La4CSeS2 (P2/m) was studied in DFT-PBEsol, where its lowest zone-centre optic mode frequency (negative when imaginary) equals 74.96 1/cm, its λe-ph equals 0.442 and its electron mean free path at 300 K equals 5.292 nm. Al2C (P-3m1) was studied in r²SCAN+D3(BJ), where its lowest zone-centre optic mode frequency (negative when imaginary) equals 299.8 1/cm. Within PBEsol+D3, CaTlO6I (P312) is found to have a lowest zone-centre optic mode frequency (negative when imaginary) of 37.98 1/cm. Within rVV10, GeHgSe2 (R3m) is found to have a lowest zone-centre optic mode frequency (negative when imaginary) of 27.24 1/cm.